DFT results

cubic PtAl2 (platinum dialuminide) (Fm-3m, No. 225), bound O–vacancy pair, with the vacancy on the Al site,, O with 3 Al neighbors, one Pt vacates its site to form the antisite Pt_Al, incl. vacancy formation, μ_O from O2(g), μ_Al from pure Al
functional: RPBE on rescaled r2SCAN geometries
remark: not checked against measurements
heat of solution without zero-point correction: 0.01 eV
solution energy including r2SCAN zero-point energy: 0.03 eV

TiSi2 (Fddd), Li on Si's site, rich limits set by the pure elements or spontaneous vacancies, ignoring other compounds
functional: RPBE on r2SCAN geometries
remark: not checked against measurements
dissolution energy of Li from bulk Li (Ti-rich): 0.64 eV
dissolution energy of Li from bulk Li (Si-rich): 1.41 eV

an extra Ru atom in amorphous Hf2Si2O5N2, charge +3, Fermi level at mid-gap, mean over cells' lowest sites
functional: r2SCAN meta-GGA
remark: not checked against measurements; a learned potential made the glass
formation energy in the Ru-rich limit (bulk Ru reference): 4.16 eV
solution energy relative to a free Ru atom: -2.11 eV

CuAl2 (I4/mcm), H trapped at a vacancy of Cu, H next to 2 Al, including the vacancy's formation, H taken from H2 gas, removed Cu referred to the pure element
functional: r2SCAN meta-GGA
remark: not checked against measurements; a site further from the vacancy may bind it more
heat of solution without zero-point correction: 1.59 eV
solution energy E_sol including zero-point energy: 1.64 eV

an extra In atom in amorphous SiO2 of ordinary density, built by bond switching, charge +1, Fermi level at mid-gap, mean over cells' lowest sites
functional: r2SCAN+rVV10 on r2SCAN geometries
remark: not checked against measurements; the glass is a bond-switching model
formation energy in the In-rich limit (bulk In reference): 0.26 eV
solution energy relative to a free In atom: -2.38 eV

hexagonal NbN (niobium mononitride) (P-6m2, No. 187), Ru_Nb, chemical potentials bounded by the elemental phases or spontaneous vacancy formation, competing compounds not considered
functional: PBEsol on r2SCAN geometries
remark: not checked against measurements
dissolution energy of Ru from bulk Ru (Nb-rich): 3.72 eV
dissolution energy of Ru from bulk Ru (N-rich): 1.06 eV

additional gallium atom in the amorphous Si4O5N2 matrix, q = +3 e, Fermi level in mid-gap, arithmetic mean over the global-minimum sites of the cells
functional: r2SCAN+rVV10 on r2SCAN geometries
remark: not checked against measurements; a learned potential made the glass
formation energy in the Ga-rich limit (bulk Ga reference): 5.26 eV
solution energy relative to a free Ga atom: 2.23 eV

Si4O5N2 in the amorphous state, one H2O molecule, lowest-energy interstitial site of one cell, centre 2.26 Å from the nearest pristine host atom, shortest contact with the host H···O 2.05 Å
functional: r2SCAN+rVV10
remark: not checked against measurements; a learned potential made the glass; for the intact gas, which may also react with the glass
energy of solution from the gas phase (negative if energetically favourable): -0.81 eV
ZPE correction to the solution energy: 0.13 eV

PSG with a cation fraction P/(P + Si) of 1/9 (model Si32P4O74), one Kr atom, lowest-energy interstitial site of one cell, centre 3.08 Å from the nearest pristine host atom, shortest contact with the host Kr···O 3.18 Å
functional: PBE0-D3(BJ) on r2SCAN+rVV10 geometries
remark: not checked against measurements; the glass is a bond-switching model
energy of solution from the gas phase (negative if energetically favourable): -0.22 eV

cubic intermetallic OsAl (Pm-3m, No. 221), bound F–vacancy pair, with the vacancy on the Os site,, F uptake from HF with H2 evolution, at a site bordered by 2 Al, counting the cost of creating the vacancy by moving one Os to its elemental phase
functional: PBEsol on rescaled r2SCAN geometries
remark: not checked against measurements
heat of solution without zero-point correction: 2.32 eV
solution energy including r2SCAN zero-point energy: 2.24 eV

cubic Al3Sc (scandium trialuminide) (Pm-3m, No. 221), Cu_Al, chemical potentials bounded by the elemental phases or spontaneous vacancy formation, competing compounds not considered
functional: PBEsol on r2SCAN geometries
remark: not checked against measurements
dissolution energy of Cu from bulk Cu (Al-rich): 0.08 eV
dissolution energy of Cu from bulk Cu (Sc-rich): -0.55 eV

Sc2O3 in the amorphous state, one H2O molecule, lowest-energy interstitial site of one cell, centre 1.58 Å from the nearest pristine host atom, shortest contact with the host H···O 1.40 Å
functional: r2SCAN on r2SCAN+rVV10 geometries
remark: not checked against measurements; a learned potential made the glass; bonds of the glass change; for the intact gas, which may also react with the glass
energy of solution from the gas phase (negative if energetically favourable): -0.26 eV

cubic RuSi (ruthenium monosilicide) (Pm-3m, No. 221), bound F–vacancy pair, with the vacancy on the Si site,, F coordinated by 8 Ru and 6 Si, vacancy formation energy included, F referenced to F2 gas and removed Si to elemental Si
functional: r2SCAN meta-GGA
remark: not checked against measurements
heat of solution without zero-point correction: -0.20 eV
solution energy E_sol including zero-point energy: -0.20 eV

additional ruthenium atom in the amorphous Ga2O3 matrix, q = +2 e, Fermi level in mid-gap, arithmetic mean over the global-minimum sites of the cells
functional: DD-PBE0 on r2SCAN geometries
remark: not checked against measurements; a learned potential made the glass; charge or spin leaves the guest in some cells; an electronic state is unsure
solution energy relative to a free Ru atom: -5.31 eV

additional ruthenium atom in the amorphous AlN matrix, q = +1 e, Fermi level in mid-gap, arithmetic mean over the global-minimum sites of the cells
functional: DD-PBE0 on r2SCAN geometries
remark: not checked against measurements; a learned potential made the glass
solution energy relative to a free Ru atom: -2.81 eV

tetragonal WSi2 (tungsten silicide) (I4/mmm, No. 139), Co_Si, chemical potentials bounded by the elemental phases or spontaneous vacancy formation, competing compounds not considered
functional: r2SCAN meta-GGA
remark: not checked against measurements; may not be converged with the cell's size; the lone guest isn't fully relaxed
dissolution energy of Co from bulk Co (W-rich): 1.27 eV
dissolution energy of Co from bulk Co (Si-rich): 1.73 eV

TiO2 in the amorphous state, one H2O molecule, lowest-energy interstitial site of one cell, centre 1.9 Å from the nearest pristine host atom, shortest contact with the host H···O 1.45 Å
functional: r2SCAN on r2SCAN+rVV10 geometries
remark: not checked against measurements; a learned potential made the glass; for the intact gas, which may also react with the glass
energy of solution from the gas phase (negative if energetically favourable): -0.42 eV

an extra Ge atom in hydrogenated amorphous silicon carbonitride (SiCN:H) with 39% H, charge +2, Fermi level at mid-gap, mean over cells' lowest sites
functional: r2SCAN meta-GGA
remark: not checked against measurements; the glass is a bond-switching model
formation energy in the Ge-rich limit (bulk Ge reference): 3.93 eV
solution energy relative to a free Ge atom: 0.05 eV

additional hafnium atom in the amorphous Ta4N5 matrix, inserted into the largest voids, then relaxed, average over sites
functional: PBEsol on r2SCAN geometries
remark: not checked against measurements; a learned potential made the glass; the glass settled further at some sites
formation energy in the Hf-rich limit (bulk Hf reference): -1.68 eV

methylated silica glass (SiCOH) with three Si atoms for every two methyl groups (simulation cell Si27C18O45H54), one CH4 molecule, lowest-energy interstitial site of one cell, centre 1.04 Å from the nearest pristine host atom, shortest nonbonded contact H···H 2.46 Å
functional: PBE0-D3(BJ) on r2SCAN+rVV10 geometries
remark: not checked against measurements; the glass is a bond-switching model
energy of solution from the gas phase (negative if energetically favourable): -0.25 eV

cubic Al (aluminium) (Fm-3m, No. 225), F at a vacancy trap site, F neighboring 3 Al, incl. vacancy formation, μ_F from HF with H2 as product
functional: PBEsol on rescaled r2SCAN geometries
remark: not checked against measurements
heat of solution without zero-point correction: 0.46 eV
solution energy including r2SCAN zero-point energy: 0.40 eV

cubic Ta (tantalum metal) (Im-3m, No. 229), Al_Ta
functional: r2SCAN meta-GGA
remark: not checked against measurements
Al defect formation energy (reference: elemental bulk Al): -0.45 eV

hexagonal WC (tungsten monocarbide) (P-6m2, No. 187), Ru_W
functional: r2SCAN meta-GGA
remark: not checked against measurements
solution energy of Ru relative to bulk Ru and bulk W: 1.16 eV

added aluminum atom in densified amorphous SiO2, q = +1 e, Fermi level in mid-gap, arithmetic mean over the global-minimum sites of the cells
functional: DD-PBE0 on r2SCAN geometries
remark: not checked against measurements; the glass is a bond-switching model
solution energy relative to a free Al atom: -3.26 eV